First-principles data

[r2SCAN+rVV10 with HSE06 band edges] R-3m RbErS2(0001) on Pa-3 MgTe2(110) (remark: 4f levels left out): valence band offset ΔEv (positive if lower in MgTe2) = 0.07 eV, conduction band offset ΔEc (positive if lower in MgTe2) = 1.49 eV
[r2SCAN with hybrid band edges] amorphous Y0.7P0.3O1.8 on GaN (remark: a learned potential made the glass): ΔEv (barrier for holes) = 1.18 eV
[r2SCAN with HSE06 band edges] 4H-SiC (0001)/MoNi3 interface (remark: this method failed its lab check): electron injection barrier = 1.52 eV, hole injection barrier = 1.61 eV
[r2SCAN+rVV10] K(110) on Ta2C(0001) (anti-CdI2 structure): work of separation W_sep = 1.20 J m-2, interfacial work of adhesion (bounded above by 2γ of the metal) = 0.26 J m-2, contact angle (CA) = 0 degrees, vertical distance across the interface = 3.21 Å
[r2SCAN+rVV10] Ba (110) coating on zinc blende-structured SiC (110): vertical distance across the interface = 2.10 Å
[r²SCAN] 6H-SiC (0001)/Cu2Sb interface: interface energy = 1.69 J m-2
[r2SCAN+rVV10] ScNiSb (110) [F-43m]/ZnTe (110) [F-43m] junction: work of separation W_sep = 1.71 J m-2, closest atomic contact across the interface = 2.60 Å, interface dipole (ID) = 0.00 eV
[r2SCAN+rVV10] Cu2SiSe3 (010) [Cc]/RbLaO2 (10-14) [R-3m] junction: work of separation W_sep = 0.93 J m-2, closest atomic contact across the interface = 1.61 Å, interface dipole (ID) = 2.54 eV
[r2SCAN+rVV10] Cu(001) on Al-ended V2AlC(0001) (211 MAX structure): work of separation W_sep = 3.70 J m-2, interfacial work of adhesion (bounded above by 2γ of the metal) = 3.70 J m-2, contact angle (CA) = 34 degrees, vertical distance across the interface = 1.98 Å
[r2SCAN+rVV10 with HSE06 band edges] SnO (001) [P4/nmm]/Cu2CdSnS4 (001) [I-42m] junction: valence band offset ΔEv (positive if lower in Cu2CdSnS4) = 0.89 eV, conduction band offset ΔEc (positive if lower in Cu2CdSnS4) = 0.06 eV
[r2SCAN+rVV10 with HSE06 band edges] CaCl2 (100) [Pnnm]/BaTe2 (112) [I4/mcm] junction: valence band offset ΔEv (positive if lower in BaTe2) = -3.62 eV, conduction band offset ΔEc (positive if lower in BaTe2) = 2.35 eV
[r2SCAN+rVV10 with HSE06 band edges] CuInSe2 (101) [I-42d]/MgGeAs2 (101) [I-42d] junction, fit 2 (remark: this method missed its lab check): valence band offset ΔEv (positive if lower in MgGeAs2) = -0.50 eV, conduction band offset ΔEc (positive if lower in MgGeAs2) = -1.27 eV
[r2SCAN+rVV10 with HSE06 band edges] ZnAl2O4 (100) [Fd-3m]/Al2O3 (100) [C2/m] junction: valence band offset ΔEv (positive if lower in Al2O3) = -2.17 eV, conduction band offset ΔEc (positive if lower in Al2O3) = -2.77 eV
[r2SCAN with HSE06 band edges] RhPb2 on F-terminated diamond(001) (remark: this method failed its lab check): electron injection barrier = 0.91 eV, hole injection barrier = 4.38 eV
[r2SCAN+rVV10 with HSE06 band edges] RbHoSe2 (10-14) [R-3m]/Cs2PtC2 (10-10) [P-3m1] junction (remark: 4f levels left out): valence band offset ΔEv (positive if lower in Cs2PtC2) = -2.27 eV, conduction band offset ΔEc (positive if lower in Cs2PtC2) = -1.22 eV
[r2SCAN with HSE06 band edges] AlP (001)/Al interface (remark: this method failed a lab check: a barrier's change between two contacts on one III–V crystal; this method failed a lab check: a barrier's change between two nitrides or other such compounds on Si or Ge): electron injection barrier = 0.70 eV, hole injection barrier = 1.55 eV
[HSE06] AlGaAs2 (001) [P-4m2] [zincblende (100)]/MgGeP2 (001) [I-42d] junction (remark: not checked against measurements): valence band offset ΔEv (positive if lower in MgGeP2) = 0.41 eV, conduction band offset ΔEc (positive if lower in MgGeP2) = 0.10 eV
[r2SCAN+rVV10] WN (0001) [P-6m2]/BaSnF6 (11-20) [R-3] junction: closest atomic contact across the interface = 2.17 Å, interface dipole (ID) = 1.28 eV
[r2SCAN+rVV10] CuInS2 (110) [I-42d]/Ga2AsP (112) [P-4m2] [zincblende (110)] junction, fit 2 (remark: not checked against measurements): valence band offset ΔEv (positive if lower in Ga2AsP) = 0.08 eV, conduction band offset ΔEc (positive if lower in Ga2AsP) = -0.96 eV
[r2SCAN+rVV10 with dielectric-dependent hybrid r2SCAN band edges] AgInS2 (110) [I-42d]/ZnSnAs2 (110) [I-42d] junction (remark: not checked against measurements): valence band offset ΔEv (positive if lower in ZnSnAs2) = -1.06 eV, conduction band offset ΔEc (positive if lower in ZnSnAs2) = 0.07 eV
[r2SCAN+rVV10] La (111) coating on ScN (001) (remark: this method failed its lab check): work of separation W_sep = 1.51 J m-2, interfacial work of adhesion (bounded above by 2γ of the metal) = 1.51 J m-2, contact angle (CA) = 40 degrees
[r2SCAN+rVV10] P-3m1 Zr5Te6(10-11) on Fm-3m CaSe(100): closest atomic contact across the interface = 2.74 Å, interface dipole (ID) = 0.59 eV
[r2SCAN+rVV10 with HSE06 band edges] F-43m CdS(111)A on P-3m1 Ge2As2Te5(0001): valence band offset ΔEv (positive if lower in Ge2As2Te5) = -0.64 eV, conduction band offset ΔEc (positive if lower in Ge2As2Te5) = 1.02 eV
[r2SCAN with HSE06 band edges] Ge (110)/VNi3 interface (remark: this method failed its lab check): electron injection barrier = 0.52 eV, hole injection barrier = 0.13 eV
[HSE06 + spin-orbit coupling] In0.6875Al0.1875Ga0.125As/InP grown on InP(001): conduction band offset ΔEc (positive if lower in In0.6875Al0.1875Ga0.125As) = 0.195 eV, valence band offset ΔEv (positive if lower in InP) = 0.395 eV, calculated energy gap of In0.6875Al0.1875Ga0.125As = 0.794 eV, calculated energy gap of InP = 1.384 eV
[r2SCAN with hybrid band edges] Al0.9Sm0.1O1.5/GaN (remark: a learned potential made the glass; this method failed a lab check: barrier for electrons; 4f levels left out): ΔEc (barrier for electrons) = 2.474 eV
[r2SCAN+rVV10] Ba2ZrO4 (110) [I4/mmm]/Bi2O3 (010) [P21/c] junction: work of separation W_sep = 0.78 J m-2, closest atomic contact across the interface = 2.09 Å, interface dipole (ID) = 0.79 eV
[HSE06 with r2SCAN's spin-orbit shift] monolayer ZrS2 stacked on monolayer WSe2: calculated energy gap of WSe2 = 1.720 eV, calculated energy gap of ZrS2 = 1.981 eV
[r2SCAN+rVV10] CaNb2O4 (100) [Pbcm]/RuSe2 (100) [Pa-3] junction: work of separation W_sep = 1.16 J m-2, closest atomic contact across the interface = 2.64 Å, interface dipole (ID) = -0.97 eV
[r2SCAN+rVV10 with HSE06 band edges] TaN (100) [Fm-3m]/BaAu2O4 (101) [I41/a] interface (remark: this method failed a lab check: a barrier's change between two metals on one substrate): electron injection barrier = 1.59 eV, hole injection barrier = 1.41 eV
[r2SCAN+rVV10] Cs (100) [Im-3m]/LiTl (100) [Pm-3m] junction: work of separation W_sep = 0.69 J m-2, closest atomic contact across the interface = 3.49 Å, contact potential across the interface = -1.78 eV
[r²SCAN] amorphous SiO2/largely crystalline HfO2 with an oxide layer of 50% Dy and 50% W (remark: a learned potential made the glass): ΔVth = -0.297 V, increase in stack thickness = 3.416 Å, formation energy E_f per cation (crystalline oxide reference) = -0.169 eV